Simulation summary

Task: estimate the PBEsol result for YInAl$_{2}$N$_{4}$ in P4/mmm (using the ScInAl$_{2}$N$_{4}$ cell parameters).
Answer: bulk modulus 286 GPa

Q: What does PBE give for Fe$_{2}$Pt$_{2}$Co$_{3}$ in I4/mmm (+3% (100) biaxial strain, out-of-plane dimension fixed)?
A: The density of states within about 0.2 eV of the Fermi level is 1.118 states/eV per atom, the spin polarisation near the Fermi level is -68.42 %, the largest spin moment on one atom is 2.850 μB, the energy relative to the unstrained cell is 29.68 meV/atom and the mean in-plane stress, positive in tension is 11.79 GPa.

Task: estimate the PBEsol result for ordered Al$_{0.75}$Ga$_{0.25}$Te in I422 (P = 6 GPa).
Answer: change in volume -12.78 %

Q: What does r²SCAN give for NaAuTe in P6$_{3}$/mmc (+1% strain applied along the [0001] axis) (remark: without LO-TO splitting)?
A: The highest zone-center phonon is 128 cm-1.